Calculated properties

compound & space group & case & method & remark & magnetization M [μ_B/atom] & observed \\
\hline
USiS & P4/nmm & (100) surface, 3.7 Å film & r2SCAN+SOC & - & 0.85 & - \\
Fe$_4$ScP$_2$ & P4$_2$/mnm, #136 & - & OFR2 & - & 0.46 & - \\
NiPuC$_2$ & Amm2, #38 & (010)-oriented surface, 4.5 Å film & DFT (r2SCAN) & - & 1.43 & - \\
Ir6CoGa5 & Immm & (001) surface, 6.4 Å film & DFT (PBEsol) & - & 0.02 & - \\
Ti3IrCo2 & P-3m1 & - & DFT (PBEsol) & - & 0.40 & - \\
Ca2ScOsO6 & P21/c & - & r2SCAN+D3(BJ)-ATM & not the ground state & 0.30 & - \\
D019 Fe$_3$Ge & P6$_3$/mmc, #194 & - & optPBE-vdW & - & 1.54 & saturation moment per atom = 1.65 μB (ε (hexagonal)) \\
Fe4Co3 & R-3m & (0001) surface, 11.3 Å film & DFT (PBEsol) & - & 2.30 & - \\
NiY$_2$BaO$_5$ & Immm, #71 & (100)-oriented surface, 5.6 Å film & HISS & not the ground state & 0.22 & - \\
SmRh$_2$B$_2$C & No. 139 & - & DFT (r2SCAN) & - & 0.88 & - \\
MnCoNiSe3 & P21/m & sheet, 1 layer & rVV10 & doubtful & 0.12 & - \\
CoIn2 & I4/mcm & (101) surface, 6.3 Å film & TASK & doubtful: the cells may differ in a second way, such as a distortion that only some of them made, so their differences needn't come from the stated change & 0.49 & - \\
CoIr$_3$Ru & - & film with its surfaces parallel to the (001) planes, about 10 Å thick (on the ordered crystal's own axes), with Cu for the outermost Ir & DFT (PBEsol) & - & 0.29 & - \\
Ni$_2$Co$_5$ & - & film with its surfaces parallel to the (001) planes, about 11 Å thick ({210} on the underlying cubic axes) & AM05 & - & 1.39 & - \\
RhCa$_2$F$_8$ & C2/m, #12 & (001)-oriented surface, 12.7 Å film & r2SCAN+D3(BJ) & - & 0.09 & - \\
Mn$_2$ScYCSi$_2$ & Cm, #8 & (010)-oriented surface, 9.2 Å film & DFT (PBEsol) & - & 0.34 & - \\
CsCl-type TbMg & - & - & DFT (PBEsol) & - & 3.11 & - \\
Al$_3$Mn$_4$Ta & P4/mmm, #123 & - & HISS & - & 1.61 & - \\
YFe4As2 & P42/mnm & (100) surface, 3.6 Å film & HISS & - & 1.73 & - \\
Fe5Sn & P-3m1 & (10-10) surface, 3.5 Å film & DFT (PBEsol) & - & 2.22 & - \\
Ga$_2$Tb & P6/mmm, #191 & (11-20)-oriented surface, 4.2 Å film & DFT (PBEsol) & - & 1.99 & - \\
NpOSe & P4/nmm & - & DFT (PBEsol) & - & 1.00 & - \\
SnIrU & P-62m, #189 & (10-10)-oriented surface, 18.9 Å film & DFT (PBEsol) & - & 0.71 & - \\
USb & Pm-3m, #221 & (110)-oriented surface, 10.4 Å film & PBEsol+SOC & - & 1.30 & - \\
Mn$_2$GeO$_4$ & - & film with its surfaces parallel to the (010) planes, about 14 Å thick, with Zn for the outermost Mn & hybrid DFT (HSE06) & - & 0.95 & - \\
Co3Pt4Ni & I4/mmm & - & HISS & doubtful: the run may have ended in a false, metastable or unconverged electronic or spin state & 1.17 & - \\
AgP2VS6 & P2/c & sheet, 1 layer & HSE06+D3(BJ) & not the ground state & 0.20 & - \\
Cr$_2$Ti$_2$C$_3$ & C2/m, #12 & (001)-oriented surface, 14.4 Å film & mBEEF & doubtful: the cells may be in different spin or electronic states, so their differences needn't come from the stated change & 0.43 & - \\
Cu$_4$Ag$_2$Ni & I4mm, #107 & (100)-oriented surface, 4.1 Å film & hybrid DFT (HSE06) & - & 0.10 & - \\
NiPt$_6$Co$_2$ & Fmmm, #69 & - & r2SCAN+rVV10 & - & 0.81 & - \\
Fe$_5$B$_2$Ga & I4/mcm, #140 & - & DFT (PBEsol) & - & 1.12 & - \\
Co$_3$FeSc$_2$ & - & film with its surfaces parallel to the (10-10) planes, about 8 Å thick (on the ordered crystal's own axes), with Zr for the outermost Sc & DFT (r2SCAN) & - & 0.94 & - \\